Simulation summary

| crystal | case | theory | remark | result |
|---|---|---|---|---|
| reaction Ru(CH2CHCHCH2)(PhEt)* → Ru(CH2CHCHCH)(PhEt)* + H* on Ru(10-11) | PhEt: ethylbenzene | rev-vdW-DF2 | this method missed its lab check; the barrier may be far too high, as the path may not begin at the reactant's lowest pose | barrier height from the adsorbed reactant to the transition state 0.87 eV; transition-state energy referenced to the vapour-phase reactant -4.17 eV |
| decomposition of adsorbed Mo(CH3)I3 to adsorbed MoI3 and adsorbed CH3 on the Mo(110) surface | - | rev-vdW-DF2 | this method missed its lab check; DFT didn't follow the whole path; the saddle is mainly another motion than the bond's breaking; further bonds break past the saddle | barrier height from the adsorbed reactant to the transition state 0.56 eV |